Simulation summary

formula, space group, method, G0W0 electron lifetime at 2 eV [fs], G0W0 electron inelastic mean free path at 2 eV [nm], G0W0 electron inelastic mean free path at 5 eV [nm], hot-hole lifetime at 2 eV (G0W0) [fs], G0W0 hole inelastic mean free path at 2 eV [nm]
hafnium zirconium nitride (HfZrN₂), R3̄m, G₀W₀@r²SCAN, 7.5, 6.7, 1.0, 5.8, 5.6